First-principles data

Ru(0001), with a quarter layer of O in hcp hollows (2×2), surface Ru atom (bonded to 9 Ru, and to Cl of the adsorbate; 1.2 Å below the adsorbate-free surface's top heavy atom) beside intact adsorbed BCl3, coverage 0.99 per nm²
functional: r²SCAN ΔSCF on r²SCAN+rVV10 geometries
remark: its lab check passed, but had no case like this; at best metastable, as a reacted form is lower
Fermi-referenced Ru 3d5/2 XPS binding energy calibrated to a single measured peak: 279.59 eV
Ru 3d5/2 core-level shift with respect to the substrate line: -0.41 eV
initial-state contribution to the Ru 3d5/2 core-level shift relative to the substrate peak: -0.36 eV
relaxation contribution to the Ru 3d5/2 chemical shift with respect to the substrate peak: -0.05 eV

monoclinic (P21/c) ZrO2 with La on 6.25% of the cation sites, Y on 6.25% of the cation sites and compensating vacancies on 3.12% of the O sites, stress-free, one quasi-random Zr28La2Y2O62 cell
functional: LDA
remark: not checked against measurements
pseudocubic short-axis length: 5.133 Å
second-longest pseudocubic lattice parameter: 5.206 Å
pseudocubic long-axis length: 5.263 Å

loss of one Cl atom from adsorbed SiCl3F to the Co/Si-terminated CoSi(100) surface, leaving SiCl2F* and Cl*
functional: rev-vdW-DF2
remark: not checked against measurements
reaction energy relative to isolated adsorbed species, without coadsorbate interactions: -1.16 eV

dissociative electron capture by Co(SiCl3)(CO)3 in the gas phase giving Co(CO)3 + SiCl3⁻
functional: B2GP-PLYP-D3(BJ)//ωB97X-D3(BJ)
remark: not checked against measurements; the double hybrid and the other functionals disagree; spin-contaminated
thermodynamic threshold energy at 0 K: 1.09 eV

monoclinic ZrO2 (P21/c), La on Zr's site, charge +2, spin 3/2, about C1 symmetry, nucleus: O with 3 Zr at 2.16 to 2.30 Å and 1 O at 2.39 Å, with the most spin
functional: HSE06
remark: a lower, rearranged state exists
p-orbital spin population in the atom's PAW sphere: 0.659 electrons

180° domain wall on (010) in polar orthorhombic (Pca21) HfO2, with the tetragonal pattern reversed and the polar layers in register, which is locally Pbca, strained across the polar axis by -1.5% along a and 0% along b
functional: r²SCAN+rVV10
d_mean(Hf) inside a domain: 2.136 Å
average bond length of Hf at the domain wall: 2.134 Å
average bond distance around Hf in the transition state of domain-wall migration: 2.124 Å

free-standing α-Al2O3 in the corundum structure (R-3c, (11-20) slab, thickness = 6 cation layers), bare slab, Miller indices for a 4.8 × 4.8 × 13.0 Å cell
functional: PBEsol in Quantum ESPRESSO on r²SCAN+rVV10 geometries
remark: not checked against measurements
surface energy σ (mean of both faces): 2.22 J m⁻²

an isolated pair of neutral Be and Na atoms, lowest electronic state found, head-on collision, by centre-of-mass energy
functional: scalar-relativistic LDA
remark: not checked against measurements
turning-point distance for a collision energy of 1000 eV: 0.209 Å
turning-point distance for a collision energy of 3000 eV: 0.1112 Å

cubic diamond (carbon), Ge interstitial, at the lowest point of the migration energy curve
functional: r²SCAN
remark: a rival form or path lies close; this method missed its lab check
relaxation volume for q = +2, EF at the VBM: 21.4 Å³
defect relaxation volume in charge state +2 at EF = E_CBM: 23.1 Å³

gas-phase reaction Ga(NMe2)(OiPr)2 → Ga(NMe2)(OiPr) + OiPr
functional: ωB97M(2)//PBE0-D3(BJ)
remark: not checked against measurements
reaction enthalpy for bond cleavage at 298 K: 383.4 kJ/mol

amorphous In-Ga-Zn-O (In:Ga:Zn = 1:1:2), In atom (bonded to 6 O; 3.42 Å from the defect) at an O vacancy holding two H (charge 0; as two H on metals; the missing O was bonded to 2 In and 2 Zn; nearest metals Zn at 2.1 Å, Zn at 2.2 Å, In at 2.2 Å, In at 2.5 Å and Zn at 3.5 Å)
functional: r²SCAN
remark: such values missed their lab check, which had only other elements; a learned potential made the glass
C_Q(¹¹⁵In): -122 MHz
EFG asymmetry parameter η: 0.85

bare Si0.5Ge0.5(100), with buckled dimers (p(2×2)), etch step Br2(g) → Br (on 1 Ge) + Br (on 1 Si) (Br2 breaking its Br-Br bond), lateral cell size: 1.22 nm²
functional: r²SCAN+rVV10
remark: not checked against measurements; one random arrangement of the alloy
E_rxn (product minus isolated reactants): -4.42 eV